Ge(001)-(2×1) with all other surface sites capped by Cl, reaction SiH2Cl2(g) → SiHCl2* + H* (dissociative adsorption) at the two atoms of one dimer (bare Ge and bare Ge), periodic surface cell, 2.56 nm²
functional: r²SCAN+rVV10
TS distance between the Si and Ge atoms that become bonded: 2.78 angstrom
TS distance between the H and Ge atoms that become bonded: 1.66 angstrom
TS bond length of the Si–H bond that is cleaved: 1.77 angstrom
lower bound on the imaginary mode frequency at the first-order saddle point: 123 1/cm

clean (001) surface of silicon with 2×1 periodicity, reaction SiH3CH3(g) → SiH2CH3* + H* (dissociative adsorption) at neighbouring atoms of two dimers in one row (bare Ge and bare Ge), periodic surface cell, 2.36 nm²
functional: r²SCAN+rVV10
TS distance between the Si and Ge atoms that become bonded: 2.80 angstrom
TS distance between the H and Ge atoms that become bonded: 1.77 angstrom
TS bond length of the Si–H bond that is cleaved: 1.76 angstrom
lower bound on the imaginary mode frequency at the first-order saddle point: 292 1/cm